Q: What does rev-vdW-DF2 give for the band of the C-H stretch of CH3 bonded to N (the higher in wavenumber of 2 such; one mode per cell) at the reacting site after the step SiMe3(NMe2) → SiMe3* + NMe2* on bare monoclinic ZrO2(-111) (1.3 nm² cell) (remark: such values missed their lab check in r2SCAN+rVV10; the product may have lower forms)?
A: The harmonic frequency ω is 2919 cm⁻¹.

Q: What does DFT-r2SCAN give for Al on Ga's site next to B on Ga's site in wurtzite GaN (space group P63mc) (charge +1, Cs symmetry, local vibrational mode: the 2nd highest of 10 found about its light atoms) (remark: further local modes may be missing)?
A: The harmonic frequency ω is 908 cm⁻¹ and the harmonic local-mode frequency with boron-10 substituted for the defect's boron-11 atom is 937 cm⁻¹.

Task: estimate the RPBE at r2SCAN's lattice result for a nearest-neighbor Hᵢ–Be_B pair in cubic boron arsenide (charge 0, Cs symmetry, local vibrational mode: the 2nd highest of 5, mainly a stretch of As-H).
Answer: harmonic vibrational frequency (64-site supercell, single k-point) 1127 cm⁻¹

Q: What does DFT-r2SCAN give for a nearest-neighbor Hᵢ–Hᵢ pair in bromellite (beryllium oxide) (charge 0, C3v symmetry, local vibrational mode: the 2nd highest of 3, mainly a rattling of the whole H2 molecule, 2-fold degenerate)?
A: The harmonic frequency ω is 1495 cm⁻¹ and the harmonic frequency with both H atoms of the defect replaced by D is 1106 cm⁻¹.

Task: estimate the r2SCAN+rVV10 result for the band of the Si-O stretch of O bonded to Mo and Si (mixed with the Mo-O stretch of O bonded to Mo and Si; one mode per cell) at the reacting site after the step O-MoOCl3* + H2S → O-MoOCl2(SH)* + HCl (earlier: MoOCl4 binds at O-H and loses Cl as HCl) on (101) surface of α-cristobalite SiO₂ with 4.9 Q³ silanols/nm² (A_cell = 1.6 nm²) (remark: such values missed their lab check in r2SCAN+rVV10; the product may have lower forms).
Answer: harmonic frequency ω 977 cm⁻¹ and harmonic frequency of the deuterated isotopologue (D replacing H) 977 cm⁻¹

Q: What does r2SCAN+rVV10 give for a gain peak (mostly the O-H stretch of weakly hydrogen-bonded OH bonded to Mo and Si; the lower in wavenumber of 2 such) in the infrared difference spectrum (after less before, reacting groups only, field normal to the surface, 20 cm-1 line width) of the step O-H* + MoO2Cl2 → O-MoO2Cl* + HCl on 4H-SiC(0001) with one Si–OH bond at every outermost Si atom (A_cell = 1.0 nm²) (remark: an idealized termination; the product may have lower forms)?
A: The harmonic frequency ω is 3574 cm⁻¹.

Task: estimate the rev-vdW-DF2 result for the band of the Rh-C stretch of C bonded to Ni, O and Rh (mixed with the skeletal bend at Ni bonded to three C and three Rh; one mode per cell) at the reacting site after the step Ni(CO)4 → Ni(CO)3* + CO* on Rh(111) with no preadsorbed species (A_cell = 1.0 nm²) (remark: such values missed their lab check in r2SCAN+rVV10; the product may have lower forms).
Answer: harmonic frequency ω 434 cm⁻¹

Task: estimate the RPBE at r2SCAN's lattice result for C on O's site next to C on O's site in HfO2 (space group Pca21) (charge +4, at a 4-fold site of O, C1 symmetry, local vibrational mode: the 3rd highest of 4) (remark: its lab check passed, but had no case like this).
Answer: harmonic frequency ω 933 cm⁻¹

Task: estimate the rev-vdW-DF2 result for the band of the rock of CH2 bonded to C and Si (mixed with the rock of CH3 bonded to C; one mode per cell) at the reacting site after the step N-H* + Si(nPr)Cl3 → N-Si(nPr)Cl2* + HCl on (0001) surface of β-Si₃N₄ bearing 6.0 NH₂ and 6.0 NH per square nanometer (A_cell = 1.5 nm²) (remark: such values missed their lab check in r2SCAN+rVV10; the product may have lower forms).
Answer: harmonic frequency ω 795 cm⁻¹

Q: What does DFT-PBEsol give for the band of the bend of OH bonded to In and Zn (the lower in wavenumber of 2 such; one mode per cell) at the reacting site before the step O-H* + O-SiH2(NEt2)* → (O)2SiH2* + HNEt2 (earlier: SiH2(NEt2)2 binds at O-H and loses NEt2 as HNEt2) on a-InGaZnO₄ (6.9 OH/nm²) (A_cell = 1.2 nm²) (remark: such values missed their lab check in r2SCAN+rVV10; one small patch, and a learned potential made the glass; less sure, as it couples to atoms that were held)?
A: The harmonic frequency ω is 708 cm⁻¹.

Q: What does r2SCAN+rVV10 give for the band of the C-H stretch of CH bonded to two C and two Ru (one mode per cell) at the reacting site before the step C5H5* → C5H4* + H* (earlier: Cp is adsorbed alone) on Ru(0001) with no preadsorbed species (A_cell = 1.0 nm²) (remark: such values missed their lab check in r2SCAN+rVV10)?
A: The harmonic frequency ω is 3113 cm⁻¹, the anharmonicity-corrected wavenumber (Morse model) is 2980 cm⁻¹ and the harmonic frequency of the deuterated isotopologue (D replacing H) is 2298 cm⁻¹.

Q: What does DFT-PBEsol give for the band of the antisymmetric Ge-Si stretch of SiH bonded to two Ge and Si (mixed with the motion of the slab's own bonds; one mode per cell) at the reacting site after the step SiH2* → SiH* + H* (bridging neighbouring atoms of two dimers in one row (Ge and Ge)) on slab of Si(001) with an otherwise unterminated 2×1 surface (A_cell = 2.4 nm²) (remark: the product may have lower forms)?
A: The harmonic frequency ω is 339 cm⁻¹.

Task: estimate the rev-vdW-DF2 result for the band of the bend of OH bonded to Al and Hf (the lower in wavenumber of 2 such; one mode per cell) at the reacting site after the step O-H* + HfCl4 → O-HfCl3* + HCl on hydroxylated α-Al₂O₃(11̄02) surface with 4.1 terminal and 4.1 bridging OH groups per nm² (A_cell = 1.2 nm²) (remark: such values missed their lab check in r2SCAN+rVV10; the product may have lower forms).
Answer: harmonic frequency ω 832 cm⁻¹

Task: estimate the r2SCAN+rVV10 result for the band of the wag of SH2 bonded to Zn (the 3rd highest in wavenumber of 3 such; one mode per cell) at the reacting site after the step S-H* + MoO2Cl2 → S-MoO2Cl* + HCl on zinc-blende ZnS(110), with one H2S for each top Zn, a third of them split into SH and H (1.2 nm² cell) (remark: the product may have lower forms).
Answer: harmonic frequency ω 495 cm⁻¹ and harmonic frequency of the deuterated isotopologue (D replacing H) 360 cm⁻¹

Q: What does PBEsol at r2SCAN's lattice give for a nearest-neighbor N_As–Ga_As pair in zincblende gallium arsenide (space group F4̄3m, No. 216) (charge 0, Cs symmetry, local vibrational mode: the 2nd highest of 3) (remark: the ground state's spin is unsure; another spin is lower in r2SCAN)?
A: The harmonic vibrational frequency (64-site supercell, single k-point) is 423 cm⁻¹.

Q: What does r2SCAN+rVV10 give for the band of the symmetric N-C stretch of CH3 bonded to N (one mode per cell) at the reacting site after the step SiMe3* → SiMe2* + Me* (earlier: SiMe3(NMe2) dissociates at its bond to NMe2) on Ir(111) with no preadsorbed species (A_cell = 1.0 nm²) (remark: such values missed their lab check in r2SCAN+rVV10; the product may have lower forms)?
A: The harmonic frequency ω is 917 cm⁻¹ and the harmonic frequency of the deuterated isotopologue (D replacing H) is 799 cm⁻¹.

Task: estimate the HSE06 at r2SCAN's lattice result for a nearest-neighbor P_Si–P_Si pair in sinoite (disilicon dinitride oxide) (charge 0, C1 symmetry, local vibrational mode: the highest of 2, mainly a stretch of N-P) (remark: its lab check passed, but had no case like this).
Answer: harmonic frequency ω 1320 cm⁻¹

Task: estimate the HSE06 at r2SCAN's lattice result for Al on Si's site next to Si on Hf's site in HfSiO4 (space group I41/amd) (charge -2, C1 symmetry, local vibrational mode: the highest of 2, in a phonon gap) (remark: its lab check passed, but had no case like this).
Answer: harmonic frequency ω 821 cm⁻¹

Q: What does DFT-HSE06 give for a nearest-neighbor Cl_S–C_S pair in molybdenite (molybdenum disulfide) (space group P6₃/mmc, No. 194) (2H polytype, at the measured lattice, charge 0, C3v symmetry, local vibrational mode: the 2nd highest of 2)?
A: The harmonic frequency ω is 601 cm⁻¹.

Task: estimate the rev-vdW-DF2 result for the band of the antisymmetric deformation of CH3 bonded to O (2 modes per cell) at the reacting site before the step OMe* + H* → MeOH (earlier: MeOH dissociates at a bond to H) on bare Mo(110) (1.1 nm² cell) (remark: such values missed their lab check in r2SCAN+rVV10).
Answer: harmonic freq. (intensity-weighted avg.) 1423 cm⁻¹

Q: What does DFT-r2SCAN give for a nearest-neighbor V_O–Si_Y pair in cubic yttrium oxide (space group Ia3̄, No. 206) (charge +3, C1 symmetry, local vibrational mode: the 4th highest of 4, mainly a stretch of O-Si) (remark: its lab check passed, but had no case like this)?
A: The harmonic frequency ω is 750 cm⁻¹, the harmonic vibrational frequency with silicon-30 substituted for the defect's silicon-28 atom is 746 cm⁻¹ and the ω_harm (¹⁶O→¹⁸O, one O at 1.68 Å from defect Si) is 730 cm⁻¹.

Q: What does DFT-PBEsol give for the band of the O-H stretch of weakly hydrogen-bonded OH bonded to three La (the higher in wavenumber of 2 such; 2 modes per cell) at the reacting site before the step O-H* + MoO2Cl2 → O-MoO2Cl* + HCl on hydroxylated (0001) surface of hexagonal La₂O₃ with 10.0 OH groups per square nanometer (A_cell = 1.2 nm²) (remark: such values missed their lab check in r2SCAN+rVV10; one of several forms of this termination)?
A: The harmonic freq. (intensity-weighted avg.) is 3480 cm⁻¹.

Task: estimate the DFT-HSE06 result for a nearest-neighbor V_W–P_Se pair in 2H-tungsten diselenide (2H polytype, at the measured lattice, charge -1, Cs symmetry, local vibrational mode: the 2nd highest of 2) (remark: the ground state's spin is unsure).
Answer: harmonic frequency ω 338 cm⁻¹

Task: estimate the r2SCAN+rVV10 result for the band of the symmetric W-C stretch of C bonded to Mo, O and three W (mixed with the skeletal bend at C bonded to Mo, O and three W; the lower in wavenumber of 2 such; one mode per cell) at the reacting site after the step Mo(CO)6 → Mo(CO)5* + CO* on W(110) with no preadsorbed species (A_cell = 1.1 nm²) (remark: such values missed their lab check in r2SCAN+rVV10; the product may have lower forms).
Answer: harmonic frequency ω 542 cm⁻¹